Ag3Mg9Sr (C2/m) by r2SCAN meta-GGA -> ε″ (interband, 3 eV) 5.7, ε″ (interband, 5 eV) 1.6
BiIn2Mg9 (P4/mmm) by r2SCAN meta-GGA -> ε″ (interband, 0.5 eV) 65, ε″ (interband, 0.75 eV) 32, ε″ (interband, 1 eV) 37, ε″ (interband, 1.25 eV) 39, ε″ (interband, 1.5 eV) 40, ε″ (interband, 2 eV) 24
Sn2Ti4CO (P-3m1) by r2SCAN meta-GGA -> ε″ (interband, 0.5 eV) 73, ε″ (interband, 0.75 eV) 35, ε″ (interband, 1 eV) 29, ε″ (interband, 1.25 eV) 23, ε″ (interband, 1.5 eV) 23, ε″ (interband, 2 eV) 16
Hg2Sr (Imma) by r2SCAN meta-GGA -> ε″ (interband, 0.5 eV) 69, ε″ (interband, 0.75 eV) 31, ε″ (interband, 1 eV) 19, ε″ (interband, 1.25 eV) 24, ε″ (interband, 1.5 eV) 22, ε″ (interband, 2 eV) 14
Sn2PdRh2 (P4/mbm) by r2SCAN meta-GGA -> ε″ (interband, 3 eV) 8.1, ε″ (interband, 5 eV) 8.4
Pt3RuSr2Ge4 (P-4m2) by r2SCAN meta-GGA -> ε″ (interband, 0.5 eV) 39, ε″ (interband, 0.75 eV) 48, ε″ (interband, 1 eV) 36, ε″ (interband, 1.25 eV) 29, ε″ (interband, 1.5 eV) 26, ε″ (interband, 2 eV) 19
AuSc2YO (P4/mmm) by r2SCAN meta-GGA -> ε″ (interband, 3 eV) 6.9, ε″ (interband, 5 eV) 8.1
Be3Mo2B2 (C2/m) by r2SCAN meta-GGA -> ε″ (interband, 3 eV) 15, ε″ (interband, 5 eV) 11
LaScAu (P4/nmm) by r2SCAN meta-GGA -> ε″ (interband, 3 eV) 11, ε″ (interband, 5 eV) 5.2
Ta2RhAu (P4mm) by r2SCAN meta-GGA -> ε″ (interband, 0.5 eV) 32, ε″ (interband, 0.75 eV) 39, ε″ (interband, 1 eV) 30, ε″ (interband, 1.25 eV) 34, ε″ (interband, 1.5 eV) 19, ε″ (interband, 2 eV) 25
SrAuSn (P-6m2) by r2SCAN meta-GGA -> ε″ (interband, 0.5 eV) 10, ε″ (interband, 0.75 eV) 9.0, ε″ (interband, 1 eV) 13, ε″ (interband, 1.25 eV) 12, ε″ (interband, 1.5 eV) 7.6, ε″ (interband, 2 eV) 20
Ga2In2Ag7 (C2/m) by r2SCAN meta-GGA -> ε″ (interband, 0.5 eV) 98, ε″ (interband, 0.75 eV) 76, ε″ (interband, 1 eV) 61, ε″ (interband, 1.25 eV) 45, ε″ (interband, 1.5 eV) 28, ε″ (interband, 2 eV) 14
Nb5Ru4Si4 (I4/m) by r2SCAN meta-GGA -> ε″ (interband, 3 eV) 19, ε″ (interband, 5 eV) 9.6
La4CaAs5 (Immm) by r2SCAN+rVV10 -> ε″ (interband, 0.5 eV) 19, ε″ (interband, 0.75 eV) 5.7, ε″ (interband, 1 eV) 6.5, ε″ (interband, 1.25 eV) 7.4, ε″ (interband, 1.5 eV) 7.6, ε″ (interband, 2 eV) 5.8
Zn4PtCa2Ge3 (P-4m2) by r2SCAN meta-GGA -> ε″ (interband, 3 eV) 21, ε″ (interband, 5 eV) 8.1
CuPt4Ba2Ge3 (P-4m2) by r2SCAN meta-GGA -> ε″ (interband, 3 eV) 9.6, ε″ (interband, 5 eV) 6.2